In6P3AsSb2 (P3m1, #156) by PBEsol → enthalpy of formation -0.1 eV atom⁻¹
Cd6S3Se2Te (R3m, #160) by PBEsol → enthalpy of formation -0.5 eV atom⁻¹
DyCu2Ga2 (I4/mmm, #139) by PET-OMat-S (machine-learned potential) → enthalpy of formation -0.4 eV atom⁻¹
Mo2GaC (C2/m, #12) by r2SCAN → enthalpy of formation -0.1 eV atom⁻¹
Ta3NbW2C3 (P3m1, #156) by BEEF-vdW → enthalpy of formation -0.4 eV atom⁻¹
Cs2SrClI3 (Immm, #71) by r2SCAN → enthalpy of formation -2.1 eV atom⁻¹
TiMnIr6 (P-6m2, #187) by TPSS (remark: doubtful: it includes the strain energy of another functional's geometry) → enthalpy of formation -0.4 eV atom⁻¹
Ge2H7NS (Cc) by r2SCAN+rVV10 → enthalpy of formation -0.1 eV atom⁻¹